## SrZnBiH [P3m1], neutral hydrogen vacancy defect, 36-atom supercell, elemental reference states
PET-OMat-S (machine-learned potential) results
energy of formation: 0.65 eV

## In7GaSe6S2 [P3m1], neutral sulfur vacancy defect (site 2 of 2), 48-atom supercell, elemental reference states
rVV10 results
energy of formation: 2.42 eV

## Ca5InGa2 [Fmmm], neutral calcium-on-gallium antisite defect, 32-atom supercell, elemental reference states
r²SCAN results
energy of formation: 2.09 eV

## Ba2ZrTiO6 [Fm-3m], neutral Ba-on-Ti antisite, 40-atom cell, from the pure elements
SevenNet-0+D3(BJ) (machine-learned potential) results
energy of formation: 9.67 eV

## ScFe4Si2 [P4_2/mnm], neutral scandium vacancy defect, 28-atom supercell, elemental reference states
HSE results
remark: doubtful: it includes the strain energy of another functional's geometry
energy of formation: 3.57 eV

## AgSe2O5 [P-1], neutral O vacancy (site 5 of 5), 32-atom cell, from the pure elements
r²SCAN+D3(BJ) results
remark: doubtful: it includes the strain energy of another functional's geometry
energy of formation: 1.63 eV

## Li3ClI2 [Imm2], neutral Cl vacancy, 30-atom cell, from the pure elements
AM05 results
remark: doubtful: it includes the strain energy of another functional's geometry
energy of formation: 4.46 eV

## TiTaRuAl5 [P4/mmm], neutral tantalum-on-aluminum antisite defect (next to 8 Al and 4 Ta), 32-atom supercell, elemental reference states
r²SCAN results
energy of formation: 0.10 eV

## LaYGeSe [R3m], neutral Ge-on-Se antisite, 28-atom cell, from the pure elements
r²SCAN results
energy of formation: 3.48 eV

## SrAg6F8 [R-3], neutral silver vacancy defect, 30-atom supercell, elemental reference states
r²SCAN results
remark: doubtful: it includes the strain energy of another functional's geometry
energy of formation: 1.03 eV

## Ti2MoCo9 [R3m], neutral cobalt vacancy defect (site 1 of 3), 36-atom supercell, elemental reference states
GGA-PBEsol results
energy of formation: 2.05 eV

## La8AuZn2 [P-1], neutral zinc vacancy defect, 33-atom supercell, elemental reference states
PET-MAD-S 1.6 (machine-learned potential) results
energy of formation: 0.75 eV

## InGa3P3Sb [Pm], neutral indium-on-phosphorus antisite defect (next to 4 Ga), 32-atom supercell, elemental reference states
SevenNet-0 (machine-learned potential) results
energy of formation: 1.43 eV

## NbPdGe [P-62m], neutral palladium-on-germanium antisite defect (next to 6 Nb and 3 Pd), 27-atom supercell, elemental reference states
HSE results
remark: doubtful: it includes the strain energy of another functional's geometry
energy of formation: 1.40 eV

## CaPb4S5 [I4/m], neutral sulfur vacancy defect (next to 1 Ca and 5 Pb), 30-atom supercell, elemental reference states
N12 results
remark: doubtful: it includes the strain energy of another functional's geometry
energy of formation: 2.28 eV

## In5GaP6 [C2], neutral In-on-P antisite (site 1 of 3), 36-atom cell, from the pure elements
r²SCAN results
energy of formation: 3.05 eV